Formula	Symmetry	System	Theory	Remark	Result
MnV	Pm-3m	-	DFT-LDA	-	near-Fermi-level density of states (DOS, window half-width ≈ 0.4 eV) 0.535 states/eV per atom
Y6Ge2As3Se	P-1	neutral As-on-Ge antisite, 36-atom simulation cell	r²SCAN+SOC	-	near-Fermi-level density of states (DOS, window half-width ≈ 0.4 eV) 0.285 states/eV per atom
Nb4InSiC2	P-6m2	-	r2SCAN meta-GGA	-	near-Fermi-level density of states (DOS, window half-width ≈ 0.4 eV) 0.421 states/eV per atom
A15 Cr3Si	-	Sb substituting for Cr, 1 of 24 replaced	r²SCAN+SOC	-	near-Fermi-level density of states (DOS, window half-width ≈ 0.4 eV) 0.702 states/eV per atom
Co2AlSi2	P-3m1	W substituting for Co, 1 in 12	HSE06 hybrid DFT	-	near-Fermi-level density of states (DOS, window half-width ≈ 0.4 eV) 0.264 states/eV per atom
VNbS4	C2/m	-	rVV10	-	near-Fermi-level density of states (DOS, window half-width ≈ 0.4 eV) 0.482 states/eV per atom; spin polarization P close to the Fermi level -28.59 %; largest atomic spin magnetic moment 0.975 μ_B; mixing enthalpy with respect to P63/mmc NbS2 and P63/mmc VS2 11.22 meV/atom
WCoBa2O6	Fm-3m	N substituting for O, 16.7% N doping	DFT (PBEsol)	-	near-Fermi-level density of states (DOS, window half-width ≈ 0.4 eV) 0.392 states/eV per atom; spin polarization P close to the Fermi level -53.08 %; net spin magnetization integrated over the cell 2.452 μ_B; largest atomic spin magnetic moment 1.919 μ_B
VBaO2H	Pmmm	F substituting for O, 1 of 12 replaced	DFT (PBEsol)	doubtful	near-Fermi-level density of states (DOS, window half-width ≈ 0.4 eV) 0.397 states/eV per atom; spin polarization P close to the Fermi level 40.00 %; net spin magnetization integrated over the cell 8.488 μ_B; largest atomic spin magnetic moment 1.548 μ_B
HfTi5AlC3	R3m	Zr substituting for Hf, 1 in 4	rev-vdW-DF2	-	near-Fermi-level density of states (DOS, window half-width ≈ 0.4 eV) 0.523 states/eV per atom
IrLiF6	R-3	Mg substituting for Li, 1 of 4 replaced	r²SCAN+D3(BJ)	doubtful: the run may have ended in a false, metastable or unconverged electronic or spin state	near-Fermi-level density of states (DOS, window half-width ≈ 0.4 eV) 0.335 states/eV per atom; spin polarization P close to the Fermi level -97.45 %
CoZrSi	P4/nmm	Al substituting for Si, 1 of 8 replaced	r²SCAN+rVV10	-	near-Fermi-level density of states (DOS, window half-width ≈ 0.4 eV) 0.650 states/eV per atom
Ru8PtRh3	C2	far pair	r²SCAN+SOC	-	near-Fermi-level density of states (DOS, window half-width ≈ 0.4 eV) 1.001 states/eV per atom
Mo9Nb3S6As2Se16	Cm	distant pair	rVV10	-	near-Fermi-level density of states (DOS, window half-width ≈ 0.4 eV) 0.485 states/eV per atom; binding energy Eb of the defect pair (negative for attraction) -0.051 eV
Cr3Si4	I4/mmm	-	HSE06 hybrid DFT	-	near-Fermi-level density of states (DOS, window half-width ≈ 0.4 eV) 0.247 states/eV per atom
RuYP	P-62m	neutral H interstitial, 27-atom simulation cell	DFT-LDA	-	near-Fermi-level density of states (DOS, window half-width ≈ 0.4 eV) 0.371 states/eV per atom
Si5C	Cm	Al substituting for Si (site 3 of 10), 1 of 30 replaced	r2SCAN meta-GGA	-	near-Fermi-level density of states (DOS, window half-width ≈ 0.4 eV) 0.062 states/eV per atom
Sc5As4Se	I4/m	-	r²SCAN+SOC	-	near-Fermi-level density of states (DOS, window half-width ≈ 0.4 eV) 0.254 states/eV per atom
NbZr4C5	R-3m	neutral C vacancy defect (site 2 of 3), 30-atom simulation cell	r²SCAN+D3(BJ)	-	near-Fermi-level density of states (DOS, window half-width ≈ 0.4 eV) 0.233 states/eV per atom
Y2RuAgC	P4/mmm	Cu substituting for Ag, 1 in 6	r²SCAN+SOC	-	near-Fermi-level density of states (DOS, window half-width ≈ 0.4 eV) 0.438 states/eV per atom
Zr2TiIn	P4/mmm	Ta substituting for Zr, 1 in 16	HSE06 hybrid DFT	-	near-Fermi-level density of states (DOS, window half-width ≈ 0.4 eV) 0.790 states/eV per atom
Mg4NiZn	Fmmm	Au substituting for Zn, 1 in 4	r²SCAN+SOC	-	near-Fermi-level density of states (DOS, window half-width ≈ 0.4 eV) 0.388 states/eV per atom
TaRuCoAl	F-43m	-	vdW-DF2	-	near-Fermi-level density of states (DOS, window half-width ≈ 0.4 eV) 0.590 states/eV per atom; spin polarization P close to the Fermi level 42.83 %; largest atomic spin magnetic moment 0.795 μ_B
RhZrBa2O6	Fm-3m	-	mBEEF	-	near-Fermi-level density of states (DOS, window half-width ≈ 0.4 eV) 0.386 states/eV per atom; spin polarization P close to the Fermi level -52.19 %; largest atomic spin magnetic moment 0.555 μ_B
Pd3In	Pm-3m	Lu substituting for In, 1 in 8	HSE06 hybrid DFT	-	near-Fermi-level density of states (DOS, window half-width ≈ 0.4 eV) 0.505 states/eV per atom